Calculated properties

4H-SiC (P63mc), C on Si's site next to F on C's site, on the hexagonal site of Si and the quasi-cubic site of C, net spin 0 μB at charge +1 and 1 μB at charge 0 by HSE06 (remark: may be a broken-symmetry spin state) -> (1+/0) donor level above the valence band 1.97 eV, (1+/0) donor level below the conduction band 1.17 eV